| compound | space group | case | theory | remark | result |
|---|---|---|---|---|---|
| NbSi2 | P6222 | vacancy-mediated palladium diffusion, on Si's site, paired with a vacancy of Si | r²SCAN | not checked against measurements; activation energies built on it missed their lab check | migration energy along [001] 1.07 eV; upper bound on the migration barrier for three-dimensional diffusion 1.33 eV; maximum saddle-point energy of the dopant-moving jumps, with the lowest dopant–vacancy pair as zero 1.07 eV |
| amorphous oxide of In and Zn in the atomic ratio 1:2 | - | O atom (bonded to 2 In and 1 Zn at 1.97 to 2.12 Å), defect-free, quenched sample 7 | r2SCAN with semicore states | such values missed their lab check; a learned potential made the glass | nuclear quadrupole coupling constant C_Q of ¹⁷O 4.65 MHz |
| AlH(CH3)2* → Al(CH3)2* + H* on Br-precovered, Al-terminated Al3Ta(110) (7.2 Br/nm²) | - | 1.4 nm² cell | r2SCAN+rVV10//rev-vdW-DF2 | the same calculation in rev-vdW-DF2 missed its lab check on clean surfaces' barriers; the layer has a lower arrangement that the search missed; the barrier may be too high, as the path starts above the reactants' lowest state; the saddle has no imaginary mode on a rigid slab; the surface itself rearranges; counts from the reactant's rearranged layer; the top may be too high, as its layer is in a higher form than the reactant's; may include a further rebuilding of the surface; any barrier to entering the layer is left out | apparent activation barrier, referenced to the gas-phase reactant -0.19 eV |
| a single Cu adatom on monolayer WS2 under 3% of biaxial tension | - | - | r2SCAN+rVV10 | - | minimum adatom–S distance at the TS of the lowest-barrier hop 2.24 Å; perpendicular height at the transition state for the most favourable hop, referenced to the clean surface's highest atom 1.53 Å; q_Bader(TS), lowest-barrier hop 0.33 e; absolute Hirshfeld spin moment of the adatom at the saddle point of the easiest hop 0.40 μ_B |